Simulation summary

1. Ga1 O5 Si1 V1 (space group Pnma): HSE06 net spin moment 0.00 μB per atom
2. Ir1 S1 Sb1 (space group Pca21): HSE06 computed Eg^dir 2.32 eV, computed band gap in the presence of spin-orbit coupling 1.76 eV
3. Pt4 Sr1 Th1 (space group F-43m): r2SCAN modulus of rigidity 65 GPa, elastic modulus (E) 171 GPa
4. In4 S4 Ti1 (space group P21/c), P(S) defect: the study of a defect (r2SCAN+rVV10, against HSE06's band edges) defect formation energy for a midgap Fermi level, minimized over the allowed atomic chemical potentials 0.29 eV